UPtAl in P-62m, neutral Pt vacancy (next to 3 Al and 6 U), 27-atom cell, from the pure elements
functional: PET-OMat-S (machine-learned potential)
ΔEf: 3.04 eV

Sn3Pd7Mn2 in I4/mmm, point defect Mn_Sn^{×} (8-fold site), 24-atom cell, from the pure elements
functional: r2SCAN+rVV10
ΔEf: 0.48 eV

AlPtRh2 in I-4m2, point defect Al_Pt^{×}, 32-atom cell, from the pure elements
functional: PBEsol
ΔEf: -0.90 eV

ZnSnO3 in Pnc2, neutral O vacancy (site 2 of 4), 40-atom cell, from the pure elements
functional: r2SCAN
ΔEf: 3.70 eV

TiSi2C3 in Cm, neutral Ti vacancy (site 2 of 2), 48-atom cell, from the pure elements
functional: r2SCAN-L
remark: doubtful: it includes the strain energy of another functional's geometry
ΔEf: 6.19 eV

In2Al5P2As5 in Cm, neutral Al vacancy (site 1 of 5), 42-atom cell, from the pure elements
functional: LDA
remark: doubtful: it includes the strain energy of another functional's geometry
ΔEf: 4.34 eV

α-MoB2 in P6/mmm, point defect Va_Mo^{×}, 24-atom cell, Mo-rich
functional: PET-OMAD-S (machine-learned potential)
ΔEf: 0.15 eV

La8P4S3 in C2/m, point defect Va_S^{×} (site 1 of 2), 30-atom cell, from the pure elements
functional: HSE06
remark: doubtful: it includes the strain energy of another functional's geometry
ΔEf: 5.05 eV

Ni2PO5 in Fddd, point defect Ni_P^{×}, 32-atom cell, from the pure elements
functional: PBEsol
ΔEf: 6.18 eV

Sn4AuPd3Ba2 in P-4m2, point defect Au_Pd^{×} (4-fold site), 30-atom cell, from the pure elements
functional: vdW-DF2
remark: doubtful: it includes the strain energy of another functional's geometry
ΔEf: 0.39 eV

In4ScY2La in R-3m, point defect In_Y^{×}, 32-atom cell, from the pure elements
functional: r2SCAN+SOC
ΔEf: 0.49 eV

TiPt3Si6 in P3m1, neutral Si vacancy (site 5 of 6), 30-atom cell, from the pure elements
functional: r2SCAN
ΔEf: 0.94 eV

CdCaRb2F6 in Fm-3m, point defect Ca_i^{×}, 40-atom cell, from the pure elements
functional: SevenNet-0+D3(BJ) (machine-learned potential)
ΔEf: -0.51 eV

Ag4GaSn in C2/m, neutral Ag interstitial, 24-atom cell, from the pure elements
functional: BEEF-vdW
remark: doubtful: it includes the strain energy of another functional's geometry
ΔEf: 1.47 eV

Ir2WV in P4/mmm, point defect H_i^{×}, 32-atom cell, from the pure elements
functional: rMS-RPBEl
remark: doubtful: it includes the strain energy of another functional's geometry
ΔEf: 0.36 eV

LiAlSe2 in Pna21, neutral Se vacancy (site 1 of 2), 32-atom cell, from the pure elements
functional: HSE06
ΔEf: 3.57 eV

Au2AgCsSe2 in C2/m, point defect Au_Ag^{×}, 36-atom cell, from the pure elements
functional: r2SCAN
ΔEf: 0.11 eV

Al2AgZr2 in P4/mbm, point defect Ag_Al^{×}, 40-atom cell, from the pure elements
functional: r2SCAN
ΔEf: 1.34 eV

AlGa3InP5 in P1, point defect Al_Ga^{×} (site 2 of 3), 40-atom cell, from the pure elements
functional: PBEsol
ΔEf: -0.34 eV

AuLa2Ge in P4/mmm, point defect Au_i^{×}, 32-atom cell, from the pure elements
functional: r2SCAN
remark: doubtful: it includes the strain energy of another functional's geometry
ΔEf: 0.50 eV

TeSe2 in C2, point defect Li_i^{×}, 24-atom cell, Te-rich
functional: optB88-vdW
remark: doubtful: it includes the strain energy of another functional's geometry
ΔEf: -0.80 eV

In3Sc4YN8 in C2/m, point defect Va_N^{×} (next to 1 In and 5 Sc), 32-atom cell, from the pure elements
functional: r2SCAN
ΔEf: 3.63 eV

Sn3Sb4 in P-43m, point defect Va_Sn^{×}, 28-atom cell, Sb-rich
functional: PBEsol
ΔEf: 2.16 eV

HfSe5 in Cmcm, point defect Va_Se^{×} (6-fold site), 36-atom cell, Hf-rich
functional: r2SCAN+D3(BJ)
ΔEf: 0.45 eV